Calculated properties

Formula; Space group; Case; Theory; Remark; Result
Pca2_1 ZrO2 (001) slab in vacuum (6 cation layers); -; polar along c, each face with 1 NH in place of 1 O per 27 Å² surface cell, polarity labels refer to the as-cut slab; HSE06 on r2SCAN+rVV10 geometries; "not checked against measurements; the film left that phase as it relaxed, and what it became depends on the search; rough, as the bare film leaves this phase"; energy change from the bare film (per O replaced by NH, taking up NH3 and giving off H2O, negative if favorable) 1.108 eV
bismuth-doped P6₃mc ZnO with 1.39% substitution on the zinc sublattice (5.9×10²⁰ dopant atoms/cm³); -; periodic neutral impurities, r2SCAN lattice of the undoped host, spin-orbit coupling neglected; TASK on r2SCAN geometries; not checked against measurements; dopant scattering potential for electrons (rms matrix element times cell volume, between states 0.40 Å⁻¹ apart and 0.54 eV from the band edge) 140 eV Å³
fluorinated monoclinic HfO2(-111), with 18.3 F per nm², after adding 6.1 HF per nm²; -; one impact of a neutral 25 eV Ar atom, at normal incidence, lateral offsets 1.12 Å from H (2.2 Å down from the top) and 0.58 Å from O (2.9 Å down from the top), surface at 0 K, at F_max on the projectile; r2SCAN molecular dynamics; one trajectory, not a mean; "force on the projectile 20.7 eV/Å; distance from the projectile to the nearest O atom 1.72 Å; depth of the projectile (below the host's highest atom, negative above it) 1.52 Å"
adsorbed NiCl on the Ni-terminated δ-phase Ni2Si(100) slab (lattice parameters b < a < c) with a preadsorbed H coverage of 11.5 nm⁻²; -; simulation cell of 1.05 nm² in the surface plane; rev-vdW-DF2; -; "net Bader charge on the adsorbate -0.34 e; work function change on adsorption 0.01 eV; highest harmonic wavenumber of the adsorbate 241 cm-1"
amorphous oxide of Ga and Zn in the atomic ratio 1:5; -; "H atom (of a hydroxyl; nearest O at 0.970 and 2.11 Å; its O has Zn at 2.06 Å (which has 5 O), Zn at 2.07 Å (4 O), Zn at 2.10 Å (3 O)) at interstitial H (charge -1; as a hydroxyl; nearest metals Zn at 2.3 Å, Zn at 2.3 Å, Zn at 2.4 Å, Zn at 2.4 Å and Zn at 2.5 Å)"; HSE06 on r2SCAN geometries; "such values missed their lab check, which had only other elements; a learned potential made the glass; it may ionize in a larger cell; metals trap two of the electrons, and in HSE06 such forms are almost never as stable as charge +1; includes a lasting rearrangement of the glass"; "quadrupole coupling C_Q of ²H 0.275 MHz; field-gradient asymmetry η 0.01"
second intermediate in the aqueous cleavage of the Si-Si bond of SiH3-SiH3 (a cluster model of silicon) by OH⁻; -; "2 further explicit waters, etchant at 1 mol/L, associative path; at this point: with the bond broken and a new group on the center"; B3LYP-D4/C-PCM; -; "Si-Si distance (bond to the leaving group) 4.083 Å; Si-O distance (new bond) 1.658 Å; angle between the new bond and the bond to the leaving group 50 degrees"
isolated W adatom on Mo(110) whose top layer contains Pd at a fraction of 1/4; -; -; r2SCAN+rVV10; the added element's arrangement is assumed; "distance to the nearest Mo atom (at its lowest site) 2.35 Å; height above the clean surface's outermost atom (at its lowest site) 1.68 Å; Bader charge (at its lowest site) -0.05 e; magnitude of its Hirshfeld spin moment (at its lowest site) 0.00 μB"
rupture of the silicon–oxygen bond of the low-k organosilicate model compound Si(OSiH3)(CH3)2-OSiH3 by the combined action of H3PO4 and H3O⁺ in an aqueous medium; -; 3 extra waters included explicitly, relative to the preassociated etchant at 1 M, direct path without adduct, other than the lowest found; r2SCAN-D4/SMD//B3LYP-D4; this method missed its lab check; Gibbs energy barrier at 25 °C (largest rise from the reactants or any minimum reached first) 98.7 kJ/mol
reaction Ir(MeCp)(cod)* → Ir(cod)* + (MeCp)* on Ir(111) precovered with 3.7 NH per nm²; -; 1.61 nm² cell, cod: 1,5-cyclooctadiene; harmonic transition-state theory on optB88-vdW//rev-vdW-DF2; "the same calculation in rev-vdW-DF2 missed its lab check on clean surfaces' barriers; the layer has a lower arrangement that the search missed; the barrier may be too high, as the path starts above the reactants' lowest state; the search may have missed a lower arrangement of the layer; the saddle is mainly another motion than the bond's breaking; may be too fast, as any rise to the separated fragments isn't counted"; "log10 of the forward rate constant in s⁻¹ (200 °C) -2.2; log10 of the forward rate constant in s⁻¹ (300 °C) 0.4; log10 of the forward rate constant in s⁻¹ (400 °C) 2.3; log10 of the reaction probability per collision from the gas (300 °C, if the layer doesn't block it) -6.7"
MoP; P-6m2; Os migration by the vacancy mechanism, on Mo's site, paired with a vacancy of Mo; DFT-r2SCAN; "not checked against measurements; a structure wasn't relaxed in its final electronic state; activation energies built on it missed their lab check"; "migration barrier (within the (001) plane) 3.95 eV; upper bound on the migration barrier (in all three dimensions) 5.54 eV; top of the highest hop in which the guest moves (above the lowest guest-vacancy pair) 3.14 eV"
Rh1 Si1; Pnma; Fe-for-Si substitution; optB86b-vdW on r2SCAN geometries; not checked against measurements; solution energy (against bulk Fe and bulk Si) 2.75 eV
cleavage of H2O* into OH* and H* on the (0001) face of ruthenium predosed with 3.1 Me-amd per square nanometre; -; 1.59 nm² cell, Me-amd: N,N'-dimethylacetamidinate; rev-vdW-DF2; this method missed its lab check on clean surfaces' barriers; "activation barrier from the adsorbed reactant 0.44 eV; reverse activation barrier from the separately adsorbed products 1.03 eV"
gaseous MgCpCl; -; name: chloro(cyclopentadienyl)magnesium; binary-encounter-Bethe (BEB) theory on G0W0 levels//ωB97X-D3(BJ); not checked against measurements; "electron-impact ionization rate coefficient (Maxwellian electrons, kT = 2 eV) 5.9e-16 m³/s; electron-impact ionization rate coefficient (Maxwellian electrons, kT = 3 eV) 4.5e-15 m³/s; electron-impact ionization rate coefficient (Maxwellian electrons, kT = 5 eV) 2.7e-14 m³/s; electron-impact ionization rate coefficient (Maxwellian electrons, kT = 10 eV) 1.3e-13 m³/s"
the reaction AlH(EtCp)* → AlH* + (EtCp)* on Al-terminated NiAl(100); -; -; harmonic transition-state theory on r2SCAN+rVV10//rev-vdW-DF2; "the same calculation in rev-vdW-DF2 missed its lab check on barriers; an adsorbate's ring lies on the surface, and has nearly left its metal; the barrier may be far too high, as the path may not begin at the reactant's lowest pose; no saddle, as the path falls straight to the products"; "log10 of the forward rate constant in s⁻¹ (200 °C) 7.3; log10 of the forward rate constant in s⁻¹ (300 °C) 8.4; log10 of the forward rate constant in s⁻¹ (400 °C) 9.2"
gas-phase ion-pair formation e⁻ + CrCp(OH) → Cr(OH)⁺ + Cp⁻ + e⁻; -; -; B2GP-PLYP-D3(BJ)//ωB97X-D3(BJ); not checked against measurements; thermochemical threshold energy at 0 K 9.02 eV
amorphous 4:1:1 indium-gallium-zinc oxide; -; "O atom (bonded to 3 In and 1 Zn; 3.10 Å from the defect) at an O vacancy (charge 0; the missing O was bonded to 4 In; nearest metals In at 1.8 Å, In at 2.1 Å, In at 2.2 Å, In at 2.8 Å and In at 3.5 Å)"; DFT-r2SCAN; "such values missed their lab check; a learned potential made the glass; includes a lasting rearrangement of the glass"; "quadrupole coupling C_Q of ¹⁷O -2.68 MHz; field-gradient asymmetry η 0.20"
α-quartz SiO2; P3221; F on O's site next to Ge on Si's site, in its lowest form at each charge; DD-r2SCAN; "the supercell may bias an open shell's anisotropy; not checked against measurements"; "lowest principal value of the elastic dipole (positive if it expands the crystal) (charge 0) 2.3 eV; middle principal value of the elastic dipole (positive if it expands the crystal) (charge 0) 4.3 eV; highest principal value of the elastic dipole (positive if it expands the crystal) (charge 0) 7.6 eV"
wurtzite GaN; P63mc; Mn on Ga's site next to a vacancy of N, charge +2, spin 3/2, about Cs symmetry, nucleus: Ga with 3 N at 1.89 Å, 3.45 Å from the atom with the most spin; PBEsol on HSE06 geometries; "may be spin-contaminated; the isotropic part lacks core polarization"; "isotropic ⁶⁹Ga hyperfine coupling a -11.5 MHz; axial ⁶⁹Ga hyperfine coupling b (A∥ = a + 2b) -5.98 MHz"
rutile GeO2; P42/mnm; interstitial Pd (Pd(i)) diffusion, path: the lowest for long-range travel along one line, charge +2; DFT-r2SCAN; not checked against measurements; "lowest principal value of the saddle's elastic dipole less the ground state's orientation average (positive if it expands the crystal) -3.0 eV; middle principal value of the saddle's elastic dipole less the ground state's orientation average (positive if it expands the crystal) 1.1 eV; highest principal value of the saddle's elastic dipole less the ground state's orientation average (positive if it expands the crystal) 1.1 eV"
β-Si3N4(0001) surface with 6.0 NH2/nm² and 6.0 NH/nm²; -; "reaction N-Zr(C5H5)(NH2)2* + NH3 → N-Zr(NH2)3* + CpH (co-reactant's ligand exchange; following N-H* + ZrCp(NMe2)3 → N-Zr(C5H5)(NMe2)2* + HNMe2 and then N-Zr(C5H5)(NMe2)2* + NH3 → N-Zr(C5H5)(NH2)(NMe2)* + HNMe2 and then N-Zr(C5H5)(NH2)(NMe2)* + NH3 → N-Zr(C5H5)(NH2)2* + HNMe2; the grafted Zr is bonded to one NH of the surface), periodic cell with a 1.50 nm² cross section"; HSE06-D3(BJ)//r2SCAN+rVV10; "r2SCAN+rVV10 missed its lab check on barriers; a higher saddle may lie on the way"; "activation barrier (from the adsorbed state) 2.07 eV; transition-state energy (relative to the separated reactants) 1.40 eV; reverse barrier (from the adsorbed products) 0.56 eV"
Al2 Ca1; Fd-3m; interstitial Al, non-split, open-site interstitial, lowest E_f of those found; RPBE + dilute-defect thermodynamics with r2SCAN vibrations; not checked against measurements; "log10 of the equilibrium concentration per lattice site at 400 °C (stoichiometric crystal) -17.1; log10 of the equilibrium concentration per lattice site at 400 °C (0.2 at.% excess Al) -15.3; log10 of the equilibrium concentration per lattice site at 400 °C (0.2 at.% excess Ca) -19.6"
amorphous In-Zn oxide (In:Zn = 2:1); -; "O atom (bonded to 4 In; 3.41 Å from the defect) at an O vacancy holding two H (charge 0; as two H on metals; the missing O was bonded to 4 In; nearest metals In at 1.9 Å, In at 2.1 Å, In at 2.4 Å, In at 2.6 Å and In at 3.4 Å)"; DFT-r2SCAN; "not checked against measurements; a learned potential made the glass; with the core hole its sign may differ"; "initial-state O 1s binding-energy shift (relative to its element's mean in the defect-free film) 0.32 eV; initial-state O 1s binding-energy shift (relative to the same atom without the defect) -0.09 eV"
gaseous AsMe2; -; name: dimethylarsenic; binary-encounter-Bethe (BEB) theory on G0W0 levels//ωB97X-D3(BJ); this method missed its lab check; peak total electron-impact ionization cross section 11.0 Å²
the reaction SiH4* → SiH3* + H* on Co/Si-terminated CoSi(100) precovered with 3.4 CH2CHCH2 per nm²; -; 1.17 nm² cell; harmonic transition-state theory on optB88-vdW//rev-vdW-DF2; "the same calculation in rev-vdW-DF2 missed its lab check on clean surfaces' barriers; the layer rearranges into a higher form than its reference, and a lower one may exist; it may split as it lands"; "log10 of the forward rate constant in s⁻¹ (200 °C) 11.8; log10 of the forward rate constant in s⁻¹ (300 °C) 12.0; log10 of the forward rate constant in s⁻¹ (400 °C) 12.2"